| Compound | Space group | Case | Functional | Remark | Result |
|---|---|---|---|---|---|
| Ni2Te (nickel telluride) | #63 | +1.5% biaxial strain parallel to (010), zero out-of-plane strain | DFT-LDA | - | density of states within about 0.2 eV of the Fermi level 1.188 states/eV per atom; energy relative to the unstrained cell 3.750 meV/atom; mean in-plane stress, positive in tension 2.198 GPa |
| intermetallic Ti2Pd3 | #12 | - | r²SCAN | - | density of states within about 0.4 eV of the Fermi level 0.891 states/eV per atom; highest zone-centre vibration of the computed cell 263.9 cm⁻¹ |
| matlockite-type SrFI | - | - | GW (G0W0@HSE06) | - | theoretical smallest direct gap 6.983 eV |
| hafnon (hafnium(IV) silicate) | - | +2% (110) biaxial strain | vdW-DF-cx | - | theoretical smallest direct gap 5.489 eV |
| ZnAl2B6 (zinc aluminum boride) | #191 | - | r²SCAN | - | density 3.942 g/cm³; mean distance to the nearest neighbour 1.941 Å; lattice constant a 5.220 Å; lattice constant c 3.288 Å; mean distance from the Zn site to its 12 nearest neighbours 2.403 Å |
| SrGa2H2 | P-3m1 | - | PET-OMAD-S (machine-learned potential) | - | formation energy -0.47 eV per atom |
| Mg2Sc6O | Fm-3m | - | PBEsol+U | without LO-TO splitting | highest zone-center phonon frequency 383 cm⁻¹ |
| HfMo2Si2C5 | R3m | - | PET-OMat-S (machine-learned potential) | - | formation energy 0.20 eV per atom |
| ZnCu2SiSe2Te2 | #42 | - | GGA-PBEsol | - | shear modulus (Hill average) 27.63 GPa; Young's modulus (Hill average) 72.59 GPa; Poisson's ratio (Hill average) 0.313; longitudinal speed of sound in a polycrystal 4.244 km/s; transverse speed of sound in a polycrystal 2.212 km/s; elastic Debye temperature 258.0 K |
| Mg2ZnS3 | P-3m1 | - | GW (G0W0@HSE06) | - | theoretical smallest direct gap 3.882 eV |
| Ca6SnS8 (calcium tin sulfide) | #225 | - | HSE | - | theoretical band gap 2.17 eV |
| Cd5SSe4 | #119 | - | HSE | - | theoretical smallest direct gap 1.585 eV |